First-principles data

oxygen vacancy with added NH near the interface of orthorhombic HfO2(100) on amorphous SiO2, offset 0.7 Å from interface no. 1 toward the interior of the orthorhombic HfO2 by hybrid DFT (HSE06) (remark: one site in one model; a metastable level; the passivant doesn't stay bonded at the defect; includes a wider rearrangement of the stack; its depth differs with its charge; this method missed its lab check) → CTL (+6/+5) relative to the o-HfO2 VBM 1.84 eV, CTL (+5/+4) relative to the o-HfO2 VBM 1.52 eV